{"formula": "CdInAsS", "sg": "R3m, #160", "xc": "r2SCAN+rVV10", "maximum directional lattice thermal conductivity at 300 K from the Boltzmann transport equation with r2SCAN [W m-1 K-1]": 12.71}
{"formula": "Ga₂BiP (gallium bismuth phosphide)", "sg": "I4̄2d, #122", "xc": "r2SCAN+rVV10", "maximum directional lattice thermal conductivity at 300 K from the Boltzmann transport equation with r2SCAN [W m-1 K-1]": 13.10}
{"formula": "AlSiP", "sg": "R3m, #160", "xc": "r2SCAN", "maximum directional lattice thermal conductivity at 300 K from the Boltzmann transport equation with r2SCAN [W m-1 K-1]": 90.15}
{"formula": "Cu2CdSiSe3S", "sg": "Cm", "xc": "r2SCAN", "maximum directional lattice thermal conductivity at 300 K from the Boltzmann transport equation with r2SCAN [W m-1 K-1]": 3.51}
{"formula": "CdZn₂Te₃ (cadmium zinc telluride)", "sg": "Cc, #9", "xc": "r2SCAN+rVV10", "maximum directional lattice thermal conductivity at 300 K from the Boltzmann transport equation with r2SCAN [W m-1 K-1]": 6.21}
{"formula": "PbGeTe₂", "sg": "Pm, #6", "xc": "r2SCAN+rVV10", "maximum directional lattice thermal conductivity at 300 K from the Boltzmann transport equation with r2SCAN [W m-1 K-1]": 2.25}
{"formula": "AgCuHgSiS₄", "sg": "Pc, #7", "case": "temperature: 300", "xc": "r2SCAN", "maximum directional lattice thermal conductivity at 300 K from the Boltzmann transport equation with r2SCAN [W m-1 K-1]": 0.71, "r2SCAN-BTE orientationally averaged lattice thermal conductivity at 300 K in the isotopically pure limit [W m-1 K-1]": 0.64, "four-phonon scattering rate of heat-carrying phonons normalized to their total rate at 300 K (Boltzmann equation, r2SCAN functional) [%]": 26.7, "Λ50 at 300 K (phonon BTE, r2SCAN) [nm]": 40.9, "κ_lat along the a axis at 300 K from the phonon Boltzmann equation in r2SCAN [W m-1 K-1]": 0.71, "lattice thermal conductivity along the b axis at 300 K (BTE, r2SCAN) [W m-1 K-1]": 0.52}
{"formula": "zinc telluride", "xc": "r2SCAN+rVV10", "maximum directional lattice thermal conductivity at 300 K from the Boltzmann transport equation with r2SCAN [W m-1 K-1]": 20.51}